First-principles data

| Crystal | Symmetry | Case | Method | Remark | Result |
|---|---|---|---|---|---|
| γ-CuTi | - | +3% biaxial strain parallel to (110) | r²SCAN | without LO-TO splitting | ω$_{max}$(Γ) 294 cm⁻¹ |
| CSiSn$_{2}$ | P$\bar{6}$m2, #187 | - | LDA | - | N(E) within ~0.2 eV of E$_{F}$ 0.146 states/eV per atom |